We ran r2SCAN+rVV10 on 5-layer WSe2 with AbA BcB AbA BcB AbA stacking (sites lettered from the bottom, anions in capitals) (remark: not checked against measurements) and found that its mean electrostatic potential at the atomic positions in layer 2 referenced to that in layer 1 (bottom layer counted first) is -38.8 mV, its sheet density of electrons donated by layer 1 to layer 2 above is 1.36 ×10¹² cm⁻², its mean electrostatic potential at the atomic positions in layer 3 referenced to that in layer 2 (bottom layer counted first) is 46.8 mV, its sheet density of electrons donated by layer 2 to layer 3 above is -1.49 ×10¹² cm⁻², its mean electrostatic potential at the atomic positions in layer 4 referenced to that in layer 3 (bottom layer counted first) is -46.8 mV and its sheet density of electrons donated by layer 3 to layer 4 above is 1.49 ×10¹² cm⁻².
When a 5-layer WS2 slab with the stacking sequence AbA-BaB-AbA-BaB-AbA (sites lettered from the bottom, anions in capitals) is calculated with rev-vdW-DF2 with spin-orbit coupling (remark: not checked against measurements), the mean electrostatic potential at the atomic positions in layer 2 referenced to that in layer 1 (bottom layer counted first) is 8.1 mV, the mean electrostatic potential at the atomic positions in layer 3 referenced to that in layer 2 (bottom layer counted first) is 0.1 mV, the mean electrostatic potential at the atomic positions in layer 4 referenced to that in layer 3 (bottom layer counted first) is -0.1 mV and the mean electrostatic potential at the atomic positions in layer 5 referenced to that in layer 4 (bottom layer counted first) is -8.1 mV.
We ran HSE06 on r2SCAN+rVV10 geometries on AbA BcB CaC AbA BcB CaC AbA BcB-stacked 8-layer MoS2 (sites lettered from the bottom, anions in capitals) (remark: not checked against measurements) and found that its mean electrostatic potential at the atomic positions in layer 2 referenced to that in layer 1 (bottom layer counted first) is -43.6 mV, its mean electrostatic potential at the atomic positions in layer 3 referenced to that in layer 2 (bottom layer counted first) is -52.0 mV, its mean electrostatic potential at the atomic positions in layer 4 referenced to that in layer 3 (bottom layer counted first) is -52.5 mV, its mean electrostatic potential at the atomic positions in layer 5 referenced to that in layer 4 (bottom layer counted first) is -52.7 mV, its mean electrostatic potential at the atomic positions in layer 6 referenced to that in layer 5 (bottom layer counted first) is -52.6 mV and its mean electrostatic potential at the atomic positions in layer 7 referenced to that in layer 6 (bottom layer counted first) is -52.6 mV.
We ran HSE06 on r2SCAN+rVV10 geometries on a 5-layer stack of BN in Ab Ca Ab Ba Ab stacking (sites lettered from the bottom, anions in capitals) (remark: not checked against measurements) and found that its mean electrostatic potential at the atomic positions in layer 2 referenced to that in layer 1 (bottom layer counted first) is -88.0 mV, its mean electrostatic potential at the atomic positions in layer 3 referenced to that in layer 2 (bottom layer counted first) is 114.0 mV, its mean electrostatic potential at the atomic positions in layer 4 referenced to that in layer 3 (bottom layer counted first) is 2.5 mV and its mean electrostatic potential at the atomic positions in layer 5 referenced to that in layer 4 (bottom layer counted first) is -21.9 mV.
We ran rev-vdW-DF2 on a 4-layer stack of H-MoTe2 in AbA BaB AcA CaC stacking (sites lettered from the bottom, anions in capitals) (remark: not checked against measurements) and found that its mean electrostatic potential at the atomic positions in layer 2 referenced to that in layer 1 (bottom layer counted first) is 7.7 mV, its mean electrostatic potential at the atomic positions in layer 3 referenced to that in layer 2 (bottom layer counted first) is -54.6 mV and its mean electrostatic potential at the atomic positions in layer 4 referenced to that in layer 3 (bottom layer counted first) is -11.2 mV.
When a 4-layer stack of InSe in AbbA CaaC AbbA BaaB stacking (sites lettered from the bottom, anions in capitals) is calculated with r2SCAN+rVV10 (remark: not checked against measurements), the mean electrostatic potential at the atomic positions in layer 2 referenced to that in layer 1 (bottom layer counted first) is 16.1 mV, the sheet density of electrons donated by layer 1 to layer 2 above is -0.45 ×10¹² cm⁻², the mean electrostatic potential at the atomic positions in layer 3 referenced to that in layer 2 (bottom layer counted first) is -2.4 mV, the sheet density of electrons donated by layer 2 to layer 3 above is 0.35 ×10¹² cm⁻², the mean electrostatic potential at the atomic positions in layer 4 referenced to that in layer 3 (bottom layer counted first) is -13.6 mV and the sheet density of electrons donated by layer 3 to layer 4 above is 0.10 ×10¹² cm⁻².